DFT results

When C16H24MnN6O10S4 [P-1] is calculated with r2SCAN+rVV10, the valence-band separation Ev1 − Ev2 within the VBM spin channel is 0.26 eV and the ΔE to VB top of opposite spin is 0.88 eV.